Computed values

PBE predicts that HfZr3O8 (space group I-42m) (ε_biax = +0.8% in the (110) plane) has a strain component in the direction normal to (110) of -0.687 %.

PBE+D3(BJ) gives AlB3N2P2 (space group Cm) a calculated band gap E_g of 0.00 eV.

GFN1-xTB (tight binding) predicts that MoWSSe3 (space group P3m1) (+3% axial strain in the [0001] direction) (remark: doubtful: it relaxed to a cell whose proportions differ from the given one's by over 8%) has a directional harmonic mean hole mass ⟨1/m_h*⟩⁻¹ of 1.116 m0, a strain energy E_s of 3.631 meV per atom and a tension-positive uniaxial stress of 1.895 GPa.

r²SCAN predicts that LiLaVAs2 (space group Pmmm) (spin polarisation off) (remark: doubtful: it includes the strain energy of another functional's geometry) has an energy difference E − E_FM (reference initialized as FM) of 699.6 meV per V atom.

PBE+U gives MgNi3Mn4O12 (space group Im-3) a magnetization M of 0.30 μB per atom.

PBEsol predicts that TbYNi4 (space group F-43m) (+2% biaxial strain in the (001) plane) has a magnetization M of 1.00 μB per atom.

PBEsol predicts that CuAlO2 (space group P63/mmc) (on the lattice of CuGaO2) has an average nearest-neighbor distance of 1.913 Å and an average distance from the Al site to its 6 nearest neighbors of 1.968 Å.

PET-OMat-S (machine-learned potential) gives WC-type NbN a minimum optical phonon frequency ω_min at the Γ point (imaginary modes negative) of 520.4 cm⁻¹.